According to r2SCAN+rVV10, SiCH2Cl3 (space group P2_1/c) has an elastic constant (C44) of 8.6 GPa, an elastic constant (C55) of 3.5 GPa, an elastic constant (C66) of 3.6 GPa, an elastic constant (C15) of -0.6 GPa, an elastic constant (C25) of 0.4 GPa and an elastic constant (C35) of 0.0 GPa.
At the r2SCAN meta-GGA level, AlCo2Zr6 (space group Immm) shows a largest spin moment within a sphere of 0.58 μB.
At the HSE06 hybrid DFT level, In6Te7 (space group P21/m) shows a calculated band gap with spin-orbit coupling of 0.00 eV.
At the r2SCAN meta-GGA level, Mn5SiB2 (space group I4/mcm) shows a bulk modulus of 164 GPa.
At the r2SCAN meta-GGA level, Ga4AuPtSr2 (space group Amm2) shows a volume of 22.0 Å³/atom.
According to r2SCAN meta-GGA, LaSi2P6 (space group Cmc2_1) has a distance to the next valence band of 0.16 eV.
At the r2SCAN meta-GGA level, Rh2ReTi3 (space group P4/mmm) shows a volume of 14.8 Å³/atom.
At the r2SCAN+U+rVV10 level, MnH10C8O12 (space group P-1) shows a field gradient Vzz (Mn) of -3.11 ×10²¹ V/m², a field gradient's asymmetry (Mn) of 0.78, a quadrupole coupling size (Mn) of 24.8 MHz and a highest NQR line (Mn) of 6.81 MHz.